Computed values

When ThAu₂ (P6/mmm) is calculated with PBEsol, the logarithmic mean energy of the phonons that couple is 8.0 meV and the product of λ and the phonons' mean square energy is 31 meV².

When LiAl₃ (P6₃/mmc) is calculated with r2SCAN, the logarithmic mean energy of the phonons that couple is 25.3 meV, the London penetration depth without defects in r2SCAN is 30 nm, the coherence length without defects in r2SCAN is 792 nm, the spread of the superconducting gap over the Fermi surface in r2SCAN is 25 % and the product of λ and the phonons' mean square energy in r2SCAN is 390 meV².

When Mg₃Pt₂Be₃ (R3̄m) is calculated with PBEsol, the logarithmic mean energy of the phonons that couple is 12.8 meV, the London penetration depth without defects is 51 nm, the coherence length without defects is 95 nm, the spread of the superconducting gap over the Fermi surface is 55 % and the product of λ and the phonons' mean square energy is 487 meV².

We ran PBEsol on LuZrTcZn (P4mm) and found that its logarithmic mean energy of the phonons that couple is 13.8 meV, its London penetration depth without defects is 50 nm, its coherence length without defects is 950 nm and its product of λ and the phonons' mean square energy is 114 meV².

We ran PBEsol on BiPtBr (P4/nmm) and found that its logarithmic mean energy of the phonons that couple is 6.9 meV, its London penetration depth without defects is 71 nm, its coherence length without defects is 401 nm, its spread of the superconducting gap over the Fermi surface is 88 % and its product of λ and the phonons' mean square energy is 42 meV².

We ran PBEsol on Pd2CuH2 (I4/mmm) and found that its logarithmic mean energy of the phonons that couple is 40.7 meV, its London penetration depth without defects is 41 nm, its coherence length without defects is 1296 nm, its spread of the superconducting gap over the Fermi surface is 120 % and its product of λ and the phonons' mean square energy is 1369 meV².

When L12-ordered CuAu₃ is calculated with PBEsol, the logarithmic mean energy of the phonons that couple is 8.9 meV and the product of λ and the phonons' mean square energy is 24 meV².

We ran PBEsol on CuBe₃ (I4/mmm) and found that its logarithmic mean energy of the phonons that couple is 32.6 meV, its London penetration depth without defects is 29 nm, its coherence length without defects is 3732 nm and its product of λ and the phonons' mean square energy is 756 meV².

We ran PBEsol on YPdCu4 (F-43m) and found that its logarithmic mean energy of the phonons that couple is 15.8 meV and its product of λ and the phonons' mean square energy is 113 meV².

When ThIr₂Ge₂ (P4/nmm) is calculated with PBEsol, the logarithmic mean energy of the phonons that couple is 11.3 meV, the London penetration depth without defects is 74 nm, the coherence length without defects is 99 nm, the spread of the superconducting gap over the Fermi surface is 44 % and the product of λ and the phonons' mean square energy is 138 meV².

When LiNb₂Se₄ (P3̄m1) is calculated with PBEsol, the logarithmic mean energy of the phonons that couple is 16.7 meV, the London penetration depth without defects is 99 nm, the coherence length without defects is 107 nm, the spread of the superconducting gap over the Fermi surface is 57 % and the product of λ and the phonons' mean square energy is 236 meV².

We ran PBEsol on Ti₂O₃F (P4/mmm) and found that its logarithmic mean energy of the phonons that couple is 39.3 meV and its product of λ and the phonons' mean square energy is 662 meV².

When BaMgSiH (P4/nmm) is calculated with PBEsol, the logarithmic mean energy of the phonons that couple is 16.9 meV, the London penetration depth without defects is 76 nm, the coherence length without defects is 343 nm, the spread of the superconducting gap over the Fermi surface is 74 % and the product of λ and the phonons' mean square energy is 493 meV².

When LuRu (Pm3̄m) is calculated with PBEsol, the logarithmic mean energy of the phonons that couple is 13.7 meV, the London penetration depth without defects is 32 nm, the coherence length without defects is 2155 nm and the product of λ and the phonons' mean square energy is 88 meV².

When rutile ruthenia is calculated with PBEsol, the logarithmic mean energy of the phonons that couple is 37.5 meV, the London penetration depth without defects is 75 nm, the coherence length without defects is 9 nm, the spread of the superconducting gap over the Fermi surface is 83 % and the product of λ and the phonons' mean square energy is 2009 meV².

We ran PBEsol on L12 LuGa₃ and found that its logarithmic mean energy of the phonons that couple is 13.1 meV, its London penetration depth without defects is 33 nm, its coherence length without defects is 552 nm, its spread of the superconducting gap over the Fermi surface is 24 % and its product of λ and the phonons' mean square energy is 126 meV².